Simulation summary

cyclo-C(CHCH2)CHCHCHCHCH adsorption structure on Mo(110); rev-vdW-DF2; minimum bond length from adsorbed-species carbon to surface molybdenum: 2.18 Å; maximum C-C bond length within the adsorbate: 1.48 Å